First-principles data

Task: estimate the SCAN result for ordered Ga₀.₅Al₀.₅P (R3m, no. 160).
Answer: ΔEf -0.60 eV/atom